{"formula": "dried amorphous SiO2, with strained, exposed Si and 1.4 free OH per nm²", "case": "reaction O-H* + Ge2H6 → O-GeH3* + GeH4, 1.45 nm² cell, gas at 10 Pa", "xc": "transition-state theory on optB88-vdW//r2SCAN+rVV10", "remark": "r2SCAN+rVV10 missed its lab check on sticking probabilities; one patch of a glass that a learned potential made; the slab has a lower form; with estimated vibrations", "log₁₀ of the net reaction rate per surface site (s⁻¹) at 150 °C, side reactions ignored": -18.6, "log₁₀ of the net reaction rate per surface site (s⁻¹) at 250 °C, side reactions ignored": -15.2, "log₁₀ of the net reaction rate per surface site (s⁻¹) at 350 °C, side reactions ignored": -12.8, "log₁₀ of the net reaction rate per surface site (s⁻¹) at 450 °C, side reactions ignored": -11.1}